Calculated properties

* the reaction MoHCp2* → MoH(Cp)* + (Cp)* on Mo/N-terminated β-Mo2N(001): rev-vdW-DF2 (remark: this method puts whole depositions too far uphill) reaction energy for separately adsorbed reactants and products -0.48 eV
* CoH* -> Co* + H* on CoAl(110) terminated by both Al and Co: r²SCAN+rVV10//rev-vdW-DF2 (remark: this method puts whole depositions too far uphill; the energy of spin polarization is rev-vdW-DF2's; the program warned about an electronic state; the slab's lower magnetic state isn't used) reaction energy for separately adsorbed reactants and products -0.35 eV
* reaction Ni(tmeda)Cl* → Ni(tmeda)* + Cl* on Ni/Si-terminated NiSi(111), tmeda: tetramethylethylenediamine: RPBE//rev-vdW-DF2 (remark: this method puts whole depositions too far uphill) reaction energy for separately adsorbed reactants and products -0.87 eV
* bare Cu(111), reaction OctSH → C8H17S* + H* (by S-H scission; OctSH = 1-octanethiol), 1.48 nm² cell: rev-vdW-DF2//r²SCAN+rVV10 (remark: not checked against measurements) reaction energy before product desorption, relative to the separated reactants, with the surface annealed -1.78 eV
* clean (110) facet of W, reaction HfCl4 → HfCl3* + Cl* at a full inhibitor layer of trimethoxy(propyl)silane (bound by Si(nPr)(OMe)3 → SiC5H13O2* + CH2O* + ½ H2; 2.0 per nm²), lateral cell area: 1.48 nm²: rev-vdW-DF2//r²SCAN+rVV10 (remark: not checked against measurements; the inhibitors move aside, over an unknown barrier) energy change of reaction from isolated reactants to adsorbed products -1.15 eV
* H-covered GaN(0001), with one In atom in the nearest like top site that isn't bonded to the site, reaction H* + H* → H2(g) (recombinative desorption) at two neighbouring top atoms (Ga-H and Ga-H), 3/4 ML H, 1.05 nm² supercell: RPBE//r²SCAN+rVV10 (remark: not checked against measurements) energy of reaction to the separated products 1.98 eV
* bond scission of adsorbed Al(C2H5)3Cl that gives Al(C2H5)2Cl* and C2H5* on the Al-terminated (110) surface of Al3Ti: RPBE//rev-vdW-DF2 (remark: this method puts whole depositions too far uphill) reaction energy for separately adsorbed reactants and products -0.19 eV
* the reaction CHCNCH* → CHNC* + CH* on Ir(111): r²SCAN+rVV10//rev-vdW-DF2 (remark: not checked against measurements) reaction energy for separately adsorbed reactants and products -0.04 eV
* amorphous Al2O3 with 7.2 OH per nm², reaction O-H* + Mo(PhEt)2 → O-Mo(PhEt)(PhEt·H)* (Mo(PhEt)2 = bis(ethylbenzene)molybdenum) at a full inhibitor layer of acetylacetone (enol) (bound by Hacac + OH* → C5H7O2* + H2O; 3.6 per nm²), less one molecule per cell,, 1.11 nm² cell: rev-vdW-DF2//r²SCAN+rVV10 (remark: not checked against measurements; one patch of a glass that a learned potential made; the slab has a lower form) energy change of reaction from isolated reactants to adsorbed products 1.54 eV
* hydroxylated tetragonal SrTiO3(001), SrO-ended, with 3.3 OH that bridge two Sr and 3.3 lattice OH per nm², etch step *Sr + *OH + HCl(g) → *Sr-Cl + H2O(g) (HCl turning OH into H2O, with its Cl going to Sr), lateral cell area of 1.21 nm²: rev-vdW-DF2//r²SCAN+rVV10 (remark: not checked against measurements; the surface is metastable, as it has a lower form) reaction energy from the separated reactants to the separated products -0.45 eV, ΔE (separated reactants → separated products, best site) -1.02 eV, energy of the adsorbed products relative to the separated reactants, before desorption -1.57 eV
* Ru(0001) with its terrace covered by 4.0 O per nm², etch step *RuO + *O → RuO2(g) (the Ru is an adatom, and takes O from the terrace), lateral cell area of 1.01 nm²: RPBE//r²SCAN+rVV10 (remark: not checked against measurements; a structure isn't fully relaxed) reaction energy, final state the adsorbed product in its most stable form found -0.15 eV
* elementary step SiClI* + * → SiI* + Cl* on NbSi2(10-12) with Si termination: RPBE//rev-vdW-DF2 (remark: not checked against measurements; a pose with a barely broken bond is lower) reaction energy for separately adsorbed reactants and products -0.80 eV
* SiClF2(ads) → SiF2(ads) + Cl(ads) on Si-terminated tetragonal WSi2(112): r²SCAN+rVV10//rev-vdW-DF2 (remark: not checked against measurements) reaction energy for separately adsorbed reactants and products -0.31 eV
* CH3_ad → CH2_ad + H_ad on δ-Ni2Si (100) (Ni-terminated, axes b < a < c): r²SCAN+rVV10//rev-vdW-DF2 (remark: not checked against measurements) reaction energy for separately adsorbed reactants and products 0.48 eV
* bare Si(001)-2×1 surface, reaction SiHCl3(g) → SiCl3* + H* (dissociative adsorption; SiCl3 goes to the Ge atom and H to the Si atom) at neighbouring atoms of two dimers in one row (bare Si and bare Ge), 2.36 nm² slab cell: HSE06-D3(BJ)//r²SCAN+rVV10 (remark: not checked against measurements; the path was followed in a higher electronic state) reaction energy from separated reactants to product -2.16 eV
* amorphous MoO3 with 4.1 OH per nm² (a model of molybdenum's native oxide), reaction O-H* + MoO2Cl2 → O-MoO2Cl* + HCl at a full inhibitor layer of 3-hexyne (bound by hexyne + H* → C6H11*; 2.7 per nm²), less one molecule per cell,, 1.46 nm² cell: r²SCAN+rVV10 (remark: not checked against measurements; one patch of a glass that a learned potential made) reaction energy from the separated reactants to the separated products 0.40 eV
* decomposition of surface-bound MoOBr4 to surface-bound MoBr4 and oxygen adatom on Mo(321): r²SCAN+rVV10//rev-vdW-DF2 (remark: this method puts whole depositions too far uphill) reaction energy for separately adsorbed reactants and products -1.77 eV
* hydrogenated amorphous silicon-carbon alloy (a-SiC:H) with 42 at.% H (model composition Si40C44H60), reaction Si-C + H2O → Si-OH + H-C of one molecule with one Si-C bond, scission of one typical 1.86 Å bond, first shell of attacked Si: 1 H + 3 C, of departing C: 4 Si, Si–C–Si angles involving this bond 95°, 104° and 109°: r²SCAN+rVV10 (remark: this method missed its lab check on reaction energies; the glass is a bond-switching model) energy change on reaction, starting from the free gas and the gas-free glass (negative when favoured) 0.54 eV
* TaI5* + Si* -> TaI4* + SiI* step on the Si-terminated TaSi2(10-12) slab: optB88-vdW//rev-vdW-DF2 (remark: this method puts whole depositions too far uphill) reaction energy for separately adsorbed reactants and products -0.92 eV
* AlN(10-10) with adsorbed NH2 (one per top Al) and H (one per top N), reaction N-H* + HfCl4 → N-HfCl3* + HCl (first ligand exchange), 0.93 nm² slab cell: ωB97M-V//r²SCAN+rVV10 (remark: not checked against measurements; other bonds change too) reaction energy from separated reactants to separated products -0.61 eV, E(adsorbed products) − E(separated reactants), before desorption -1.75 eV, product desorption energy 1.14 eV
* bond scission of adsorbed SiCl3CH3 that gives CH3* and SiCl3* on the Si-terminated (110) surface of Mo3Si: optB88-vdW//rev-vdW-DF2 (remark: not checked against measurements) reaction energy for separately adsorbed reactants and products -0.64 eV
* amorphous TiO2 surface with an OH density of 4.1 nm⁻², reaction O-H* + Hf(NMe2)4 → O-Hf(NMe2)3* + HNMe2 (Hf(NMe2)4 = tetrakis(dimethylamido)hafnium) at a full inhibitor layer of butanethiol (bound by BuSH + OH* → C4H9S* + H2O; 2.7 per nm²), less one molecule per cell,, lateral cell area: 1.46 nm²: rev-vdW-DF2//r²SCAN+rVV10 (remark: not checked against measurements; one patch of a glass that a learned potential made) energy change of reaction from isolated reactants to adsorbed products -2.37 eV, reaction energy from the separated reactants to the separated products -1.62 eV
* amorphous HfO2 with 6.7 OH per nm², reaction SiMe2(tBu)(NMe2) → SiMe2(tBu)* + NMe2* (with further changes of bonds; SiMe2(tBu)(NMe2) = (tert-butyl)(dimethylamino)dimethylsilane), 1.19 nm² cell: optB88-vdW//r²SCAN+rVV10 (remark: not checked against measurements; one patch of a glass that a learned potential made; other bonds change too) energy change of reaction from isolated reactants to adsorbed products -2.38 eV
* bond scission of adsorbed Al(C2H5)(CH3) that gives Al(C2H5)* and CH3* on the Al-terminated (110) surface of Al3Ta: RPBE//rev-vdW-DF2 (remark: this method puts whole depositions too far uphill) reaction energy for separately adsorbed reactants and products 0.16 eV